Computed values

Compound & Space group & Method & Result \\
\hline
FeScAlCrTe6 & Cm & r2SCAN+rVV10 & density 5.44 g/cm³; states at Fermi level 0.38 per eV per atom \\
V3Fe5Zn2 & R-3m & r2SCAN meta-GGA & formation energy 0.0 eV per atom \\